DFT results

r2SCAN+rVV10 gives a single Bi adatom at an A step (with a square microfacet) of Al(111) a distance to the nearest Al atom (at the step's foot) of 2.83 Å and a magnitude of its Hirshfeld spin moment (at the step's foot) of 0.00 μB.
ωB97X-D3(BJ) predicts that the exchange reaction NbF$_5$(g) + Ga(CH$_3$)$_3$(g) → Nb(CH$_3$)F$_4$(g) + Ga(CH$_3$)$_2$F(g) has a reaction entropy at 298 K and 1 bar of 19.2 J/(mol K) and a zero-point contribution to the reaction enthalpy of 0.1 kJ/mol.
LC-ωPBE-D3(BJ)/SMD//B3LYP-D4 gives the wet-etch step in which aqueous HF$_2$⁻ and NH$_4$⁺ together break the Si-N bond of the SiCN model Si(CH$_3$)(NH$_2$)$_2$-NHSiH$_3$ (3 further explicit waters, etchant at 1 mol/L, its parts already together, an alternative to the lowest path found, associative path) (remark: this method missed its lab check; ωB97M-V's Si-N barriers are far below those from measured etch rates) a Gibbs energy barrier at 25 °C (largest rise from the reactants or any minimum reached first) of 49.4 kJ/mol.
HSE06 band edges on the r2SCAN+rVV10 line-up predicts that a parallel-plate capacitor of wurtzite-type Ga$_{0.67}$Sc$_{0.33}$N(0001) with both Mo(110) plates grounded (8 cation planes thick, ordered alloy with zigzag chains of the rarer cation, bcc Mo strained to fit the film, single domain) (remark: this method missed its lab check; the electrode is strained by up to 5.2%; an interface reacted) has an electron barrier (interface that the polarization points away from) of 1.63 eV, an electron barrier (interface that the polarization points toward) of 1.76 eV, a hole barrier (interface that the polarization points away from) of 2.67 eV and a hole barrier (interface that the polarization points toward) of 2.54 eV.
r2SCAN with HSE06 band edges + a polaron self-interaction correction gives B$_\text{Al}$ in YAG (Y$_3$Al$_5$O$_{12}$) (on the 24d site with 4 O neighbours at a mean 1.77 Å) (remark: a charge may not be stable) a mean phonon energy (electron capture at charge +1) of 60 meV and a lower bound on the Huang Rhys factor (electron capture at charge +1) of 27.3.
LAK with a full core hole on r2SCAN geometries gives a random O atom in amorphous 2:2:1 indium-gallium-zinc oxide (defect-free) (remark: such values missed their lab check; a learned potential made the glass) a centroid of the O K-edge absorption (over 528 to 548 eV, with 1 eV broadening, calibrated to ZnO's measured peak, mean over the 4 sites where it's bonded to 3 In and 1 Ga) of 538.33 eV, a centroid of the O K-edge absorption (over 528 to 548 eV, with 1 eV broadening, calibrated to ZnO's measured peak, mean over the 6 sites where it's bonded to 3 In and 1 Zn) of 538.34 eV, a centroid of the O K-edge absorption (over 528 to 548 eV, with 1 eV broadening, calibrated to ZnO's measured peak, mean over the 13 sites where it's bonded to 1 In and 2 Ga) of 538.60 eV, a centroid of the O K-edge absorption (over 528 to 548 eV, with 1 eV broadening, calibrated to ZnO's measured peak, mean over the 3 sites where it's bonded to 1 In, 2 Ga and 1 Zn) of 538.72 eV, a centroid of the O K-edge absorption (over 528 to 548 eV, with 1 eV broadening, calibrated to ZnO's measured peak, mean over the 8 sites where it's bonded to 1 In, 1 Ga and 1 Zn) of 538.46 eV and a centroid of the O K-edge absorption (over 528 to 548 eV, with 1 eV broadening, calibrated to ZnO's measured peak, mean over the 3 sites where it's bonded to 1 In, 1 Ga and 2 Zn) of 538.28 eV.
PBEsol on HSE06 geometries predicts that the H$_\text{i}$-Al$_\text{Zr}$ associate in baddeleyite (ZrO$_2$) (charge -1, spin 1/2, about C1 symmetry, nucleus: Zr with 7 O at 2.07 to 2.32 Å, 3.32 Å from the atom with the most spin) (remark: not checked against measurements; this charge is never the stable one) has a quadrupole coupling eQVzz/h of ⁹¹Zr of -24.0 MHz.
r2SCAN-D4//ωB97X-D3(BJ) predicts that the product complex of the gas-phase protolysis Rh(acac)(cod) + (CH3)3CNH2 → Rh((CH3)3CNH)(cod) + Hacac (singlet; Hacac: acetylacetone (enol), acac: acetylacetonate, cod: 1,5-cyclooctadiene) (remark: not checked against measurements) has an enthalpy at 298 K relative to the separated reactants of 99.2 kJ/mol.
harmonic transition-state theory on optB88-vdW//rev-vdW-DF2 predicts that the reaction Ru(C6H6)(chd)* → Ru(chd)* + C6H6* on Ru(10-15) precovered with 1.2 chd per nm² (1.69 nm² cell, chd: 1,3-cyclohexadiene) (remark: the same calculation in rev-vdW-DF2 missed its lab check on clean surfaces' barriers; an adsorbate's ring lies on the surface, and has nearly left its metal; DFT didn't follow the whole path; may be too fast, as any rise to the separated fragments isn't counted) has a log10 of the forward rate constant in s⁻¹ (200 °C) of 10.8, a log10 of the forward rate constant in s⁻¹ (300 °C) of 11.1 and a log10 of the forward rate constant in s⁻¹ (400 °C) of 11.3.
r2SCAN+rVV10 on r2SCAN geometries predicts that one impact of a neutral 25 eV Ar atom on initially bare monoclinic HfO2(-111), after adding 10.7 HCl per nm² (incident along the normal, on a line that passes 1.65 Å from Cl 1.4 Å below the top and 0.67 Å from H 4.0 Å below the top, slab at 0 K, at the moment of the greatest force on the projectile) (remark: not checked against measurements; one trajectory, not a mean) has a potential energy (relative to the slab at rest and the projectile far away) of 9.70 eV.
HSE06 ΔSCF on r2SCAN geometries gives Ga on Si's site next to vanadium (V, which isn't a vacancy) on Si's site in 4H-SiC (space group P63mc) (4H polytype, charge 0, on the Si site with 4 C at 1.89 to 1.90 Å and the Si site with 4 C at 1.88 to 1.89 Å, atom: V with 4 C at 1.87 to 1.94 Å, part of the defect) (remark: such values missed their lab check, which had only other elements) a core-level V 2p binding-energy shift (relative to vanadium (V, which isn't a vacancy) on Si's site at charge +1) of -0.52 eV.
optB88-vdW on rev-vdW-DF2 geometries predicts that an ordered monolayer of the amine C6H7N (R-NH2 → RNH2*, R = phenyl) on bare Pt(111) (remark: this kind of calculation missed its lab check; at one density or more, not every molecule is bonded to the surface) has a packing density with the lowest energy per molecule (out of 3.75, 4.28 and 5) of 4.28 molecules/nm².